Simulation summary

compound, system, functional, result
YScInN3, "slab model of the (010) surface, about 7 Å thick (on the ordered crystal's own axes)", HSEsol, calculated direct band gap 2.450 eV
TaPO5, "slab model of the (100) surface, about 10 Å thick (on the ordered crystal's own axes)", HSE06@PBE, electron affinity χ 4.35 eV